[r2SCAN meta-GGA] tetragonal ordered AuBr0.5I0.5 [P4_2cm], freestanding sheet, 4-layer: computed E_g^dir = 0.770 eV
[DFT-LDA] 3R β-CuCNS [R3m], Pt substituting for Cu, 1 in 8: computed widest band gap in the vicinity of the Fermi level = 1.710 eV [lab value: CuCNS (β, R3m): optical gap 3.6 eV (p-type, absorption edge at 345 nm, diffuse reflectance)]
[HSE06 hybrid DFT] LuTaN2O [Fmmm]: strong-absorption edge at α = 10 × 10⁴ cm⁻¹ = 2.436 eV, reflectance at 589 nm = 27.50 %, index of refraction at 589 nm = 3.204, imaginary part of the refractive index at 589 nm = 0.060, index of refraction at 193 nm = 2.186, imaginary part of the refractive index at 193 nm = 1.617
[r2SCAN+D3(BJ)+SOC] B1 niobium(IV) carbide: average DOS within approximately ±0.4 eV of the Fermi level = 0.369 states/eV per atom
[DFT (PBEsol)] orthorhombic CrMoB2 [Amm2]: V/N = 9.2 Å^3/atom
[SCAN+rVV10] tetragonal LaRh2GaGe [I4mm], substitutional In on the Ga site (In(Ga)), 1 in every 5 substituted: average DOS within approximately ±0.4 eV of the Fermi level = 0.458 states/eV per atom
[r2SCAN+D3(BJ)] orthorhombic K2BaCuN6O12 [Fmmm], neutral K vacancy (V(K)), 44-atom supercell: total spin moment per cell = 3 μB, max. atomic spin moment m_s = 0.655 μB
[DFT-LDA] Ag3Al, (11-20) film, about 9 Å thick, with Au for the outermost Ag: WF = 4.77 eV
[HSE06 hybrid DFT] trigonal CoCuAl4 [P3m1], neutral Al vacancy (V(Al)) (next to 12 Al), 24-atom supercell: average DOS within approximately ±0.4 eV of the Fermi level = 0.309 states/eV per atom, spin polarisation near the Fermi level = -12.67 %, max. atomic spin moment m_s = 1.726 μB
[HSE06 hybrid DFT] NiCuIn4, (101) film, about 7 Å thick ({111} on the underlying cubic axes), with Al for the outermost In: WF = 3.90 eV
[HSE12s] trigonal MnFe2Ni [P3m1], (11-20) face, thickness t = 7.3 Å: average DOS within approximately ±0.2 eV of the Fermi level = 0.190 states/eV per atom, spin polarisation near the Fermi level = 48.78 %, max. atomic spin moment m_s = 4.489 μB
[DFT (PBEsol)] orthorhombic Fe3PtPd2 [Pmmm], neutral Pd vacancy (V(Pd)), 36-atom host supercell, chemical potentials taken from the elemental phases: defect formation enthalpy ΔH_f = 2.33 eV
[r2SCAN meta-GGA] monoclinic FePSe [P2_1/c]: unit-cell edge length a = 5.709 angstrom, cell parameter along the b axis = 5.684 angstrom, length of lattice vector c = 5.768 angstrom, mass per unit volume = 6.357 g/cm³, average nearest-neighbor distance = 2.290 angstrom, cell angle beta (conventional cell) = 112.3 deg [lab value: density 6.2 g/cm³ (arsenopyrite type, 298 K, X-ray density)]
[DFT (PBEsol)] TaW2 [C2/m], (100) surface, 9.6 Å film: surface energy γ = 4.03 J/m^2
[r2SCAN+D3(BJ)] In4GaAs3N2 [C2/m]: average DOS within approximately ±0.4 eV of the Fermi level = 0.313 states/eV per atom
[PET-OMAD-S (machine-learned potential)] monoclinic Ca4Rh4SnSi2GeN4 [Pm]: V/N = 16.3 Å^3/atom
[HSE06 hybrid DFT] Ca2MnBiO6 [C2/m], (010) surface, 5.6 Å film (remark: not the ground state): ionisation energy = 6.28 eV
[MS0] Rb2Cd2OSe2 [C2/m], (010) surface, 10.6 Å film (remark: doubtful: it includes the strain energy of another functional's geometry): surface energy γ = 0.41 J/m^2
[r2SCAN meta-GGA] orthorhombic CsYbI3 [Pnma], (0 0 1) face, thickness t = 12.5 Å: EA = 2.38 eV
[HSE06 hybrid DFT] orthorhombic KScRu2O6 [Imm2]: average DOS within approximately ±0.2 eV of the Fermi level = 0.205 states/eV per atom, spin polarisation near the Fermi level = -100 %, max. atomic spin moment m_s = 1.203 μB
[HSE06 hybrid DFT] hexagonal Zr4AsN2S [P-6m2], (11-20) face, thickness t = 8.4 Å (remark: doubtful: it includes the strain energy of another functional's geometry): surface energy γ = 1.77 J/m^2
[DFT (PBEsol)] trigonal ScPdSi [P31m], neutral Pd vacancy (V(Pd)), 27-atom supercell: average DOS within approximately ±0.4 eV of the Fermi level = 0.545 states/eV per atom
[r2SCAN meta-GGA] orthorhombic Pt4NiCu11 [Fmmm], neutral Cu vacancy (V(Cu)) (site 4 of 5), 32-atom supercell: average DOS within approximately ±0.4 eV of the Fermi level = 0.639 states/eV per atom
[r2SCAN meta-GGA] double perovskite La2ZnIrO6, (0 1 0) face, thickness t = 5.7 Å: magnetic moment = 0.10 μ_B/atom